Computed values

With DFT (r2SCAN), we obtain for an O vacancy near the interface of amorphous La2O3 on amorphous SiO2 (2.2 Å into the amorphous La2O3 from interface 2, at a site bonded to 4 La) (remark: one site in one model; a metastable level in HSE06; the glass itself may hold the carrier; not converged with the cell's size; a lower structure may be missing; the same calculation in HSE06 missed its lab check) an ε(+2/0) − E_VBM, a-La2O3 of 3.19 eV.